First-principles data

tungsten titanium oxide (WTiO$_{4}$) (space group Cmmm, orthorhombic), [100] axis strained uniaxially by +2.4% by DFT-LDA → DOS near E$_{F}$ (about ±0.2 eV) 0.571 states/eV per atom, strain energy per atom 10.08 meV atom⁻¹, applied uniaxial stress (σ > 0 for tension) 12.66 GPa
CoCu2Al3 (space group P4/mmm) by PW91 → DOS near E$_{F}$ (about ±0.2 eV) 0.313 states/eV per atom, spin polarization near the Fermi level -16.62 %, highest spin magnetic moment among all atomic sites 0.517 μ_B
Al$_{3}$Fe intermetallic (space group Pm-3m, cubic) by DFT (PBE) (remark: doubtful) → DOS near E$_{F}$ (about ±0.2 eV) 0.744 states/eV per atom, average band velocity magnitude at E$_{F}$ 3.678 10⁵ m/s
MoRhCo$_{2}$ intermetallic (space group P3m1, trigonal) by LDA (VWN) → DOS near E$_{F}$ (about ±0.2 eV) 1.132 states/eV per atom, average band velocity magnitude at E$_{F}$ 3.199 10⁵ m/s, spin polarization near the Fermi level -18.92 %, highest spin magnetic moment among all atomic sites 1.589 μ_B
NbMoS$_{2}$Se$_{2}$ (space group P-6m2, hexagonal) by DFT-LDA → DOS near E$_{F}$ (about ±0.2 eV) 0.506 states/eV per atom
GeBiInSe$_{4}$ (space group I-4m2, tetragonal) by optB88-vdW → DOS near E$_{F}$ (about ±0.2 eV) 0.209 states/eV per atom
PtPb$_{2}$ intermetallic (space group P-3m1, trigonal), cell parameters taken from PtSb$_{2}$ by DFT (PBE) → DOS near E$_{F}$ (about ±0.2 eV) 0.455 states/eV per atom, average band velocity magnitude at E$_{F}$ 11.57 10⁵ m/s
NbPI (space group P-6m2, hexagonal) by DFT-LDA → DOS near E$_{F}$ (about ±0.2 eV) 0.977 states/eV per atom